First-principles data

* reaction Mo((CH3)3CN)2Cl2* → Mo((CH3)3CN)Cl2* + (CH3)3CN* on Mo(110) precovered with 11.4 O per nm², in-plane cell area 1.75 nm²: optB88-vdW//rev-vdW-DF2 (remark: the same calculation in rev-vdW-DF2 missed its lab check on clean surfaces' barriers; the layer has a lower arrangement that the search missed; the layer rearranges into a higher form than its reference, and a lower one may exist) energy of the transition state relative to the gas-phase reactant -1.21 eV
* dissociation of adsorbed SiH(CH3)3 into adsorbed Si(CH3)3 and H on O-precovered Ru(0001) (9.8 O atoms per nm²), in-plane cell area 1.02 nm²: RPBE//rev-vdW-DF2 (remark: any barrier to entering the layer is left out) energy of the transition state relative to the gas-phase reactant 0.28 eV